{"formula": "La12Cu5Sn", "sg": "Immm, no. 71", "xc": "r²SCAN", "mean Bader charge on lanthanum atoms [e]": 0.76, "mean Bader charge on copper atoms [e]": -1.43, "mean Bader charge on tin atoms [e]": -1.95}
{"formula": "In3PS3", "sg": "Pmn21", "xc": "r2SCAN+rVV10", "effective mass of electrons [m_e]": 0.19}
{"formula": "TiCoBi", "sg": "F-43m, no. 216", "xc": "r²SCAN", "energy separation between the two highest valence bands [eV]": 0.00}
{"formula": "CaV2O6", "sg": "C2/c", "xc": "GW (G0W0 from r2SCAN)", "theoretical VBM–CBM gap [eV]": 5.56}